DFT results

Within HSE, interstitial H near the interface of SiO2 on relaxed Si0.75Ge0.25(001) (0.2-Å depth in Si0.75Ge0.25 relative to interface 1, 2 Si first neighbours at q = +1 versus 1 at q = -1) (remark: one site in one model; a metastable level; this method missed its lab check; includes rebonding) is found to have a vertical CTL from q = 0 to q = +1 with respect to the Si0.75Ge0.25 VBM of -0.10 eV, a reorganization energy in the final charge state, q = 0 → +1 of 0.99 eV and a configuration-coordinate difference ΔQ between the +1 and 0 charge states of 4.8 amu^½ Å.